Simulation summary

When tetragonal GaCuI₄ (space group I4̄, tetragonal) is calculated with r2SCAN+rVV10, the pressure coefficient of the band gap dE_g/dP is -143 meV/GPa, the calculated band gap volume deformation potential is 2.01 eV, the calculated volume deformation potential of the minimum direct band gap is 0.83 eV and the bulk modulus (K) is 14.0 GPa.
When monoclinic MgAcLiSe₃ (space group P2₁/m, monoclinic) is calculated with r2SCAN meta-GGA, the E(VB) − E(VB−1) is 0.18 eV.
We ran r2SCAN+U on rhombohedral MnBi₂LiO₆ (space group R3, rhombohedral) and found that its ΔE to next VB (same spin) is 0.05 eV.
We ran r2SCAN+rVV10 on monoclinic Sn₃Ag₂Te₄ (space group C2/m, monoclinic) and found that its pressure coefficient of the band gap dE_g/dP is -104 meV/GPa, its calculated band gap volume deformation potential is 3.71 eV, its calculated volume deformation potential of the minimum direct band gap is 4.26 eV and its bulk modulus (K) is 35.7 GPa.
We ran r2SCAN meta-GGA on VRu2Pt (space group P4/mmm) and found that its 450 nm reflectance is 71 %, its 550 nm reflectance is 72 %, its 633 nm reflectance is 69 % and its 650 nm reflectance is 68 %.
We ran r2SCAN+rVV10 shifted to the HSE06 gap on monoclinic C₃H₆AuIN₂S (space group P2₁/c, monoclinic) and found that its static refractive index n(0) is 2.04, its high-frequency dielectric constant is 4.18, its n(589 nm) is 2.14, its long-wavelength refractive-index anisotropy is 0.132, its optical birefringence at 589 nm is 0.169 and its Abbe number (νd) is 15.
When tetragonal Co₃Fe (space group P4/mmm, tetragonal) is calculated with r2SCAN meta-GGA, the imaginary dielectric function ε2 (interband only) at 3 eV is 15 and the imaginary dielectric function ε2 (interband only) at 5 eV is 4.6.
We ran r2SCAN meta-GGA on tetragonal Fe₄HfAs₂ (space group P4₂/mnm, tetragonal) and found that its calculated band gap in the presence of spin-orbit coupling is 0.00 eV.